Simulation summary

With r²SCAN+U shifted to the HSE06 gap, we obtain for SrMnCr2O8 (space group P-3m1) a refractive index extrapolated to infinite wavelength of 2.14, an electronic contribution to the dielectric constant of 4.58, a refractive index n (λ = 589 nm) of 2.31, a long-wavelength birefringence of 0.060, a birefringence at 589 nm of 0.113 and an optical absorption edge at 1 μm⁻¹ (direct transitions only) of 2.70 eV.
With r2SCAN, we obtain for Mn2NiPtN (space group P4/mmm) a mean interband ε″ (800–2500 nm) of 28.
Calculations on KCa2YBr8 (space group P2/m) with r²SCAN+rVV10 shifted to the HSE06 gap yield a principal index of refraction at λ = 589 nm with vibration direction 33° from c of 1.79, a refractive index for 589 nm light polarised at an angle of 34° to the a-axis of 1.82 and a refractive index n_b at 589 nm of 1.82.
With r2SCAN, we obtain for KMgVO4 (space group R-3) a ⟨V_Bader⟩(K) of 20.3 Å^3, a ⟨V_Bader⟩(Mg) of 4.6 Å^3, a ⟨V_Bader⟩(V) of 7.4 Å^3 and a ⟨V_Bader⟩(O) of 16.4 Å^3.
With r2SCAN, we obtain for CuOsF6 (space group R-3) a size of the spin moment per copper atom with spin-orbit interaction included of 0.46 μB, a size of the spin moment per osmium atom with spin-orbit interaction included of 1.16 μB and a total spin magnetic moment with spin-orbit coupling of 2.90 μB per formula unit.
With r2SCAN, we obtain for PdAu2Sn3 (space group R-3c) a Sn 5p electron count per atom (filled states) of 2.6 and an occupied Sn 5p band center relative to the Fermi level of -3.38 eV.
With r2SCAN, we obtain for Zr2RhAu6 (space group C2/m) a real part of the relative permittivity at 633 nm of 5.0 and an Im(ε) at 633 nm of 23.
Calculations on C8H12CdN8O4 (space group P21/c) with r²SCAN+rVV10 yield a rigidity modulus of 10.2 GPa, a tensile modulus of 26.9 GPa, a Poisson's ratio (μ) of 0.32, a crystal density of 2.10 g/cm3, a bulk modulus (K) of 15.1 GPa and a universal anisotropy index (5G_V/G_R + K_V/K_R − 6) of 9.9.